Simulation summary

* scheelite-type O4TaY, substitutional N on the O site: HSE06 (remark: further charges may be stable) (+3/+2) charge transition level above the VBM 1.16 eV, (+3/+2) charge transition level below the CBM 4.90 eV, (+2/+1) charge transition level above the VBM 1.97 eV, (+2/+1) charge transition level below the CBM 4.08 eV, (+1/-1) charge transition level above the VBM 1.99 eV, (+1/-1) charge transition level below the CBM 4.07 eV
* AgAl2CuTe4 [I-42m], Te self-interstitial: HSE06 (+1/0) charge transition level above the VBM 0.39 eV, (+1/0) charge transition level below the CBM 1.10 eV